{"compound": "HCOOH adsorbed on the (111) face of rhodium already covered with 1.3 cyclopentadienyl ligands per square nanometer", "system": "cell cross-section 1.57 nm^2", "method": "rev-vdW-DF2", "closest O(ads)–Rh(surf) contact [Å]": 2.19, "maximum O-C bond length within the adsorbate [Å]": 1.31, "C–H bond distance in the adsorbate [Å]": 1.10, "O–H bond distance in the adsorbate [Å]": 1.03}